Simulation summary

At the r²SCAN-D4//ωB97X-D3(BJ) level, the formation of the NH₃⁺/SiCl₂⁻ ion pair in electron collisions with free SiCl₂(NH₃) molecules (remark: not checked against measurements) shows a thermochemical threshold E_th(0 K) of 9.50 eV.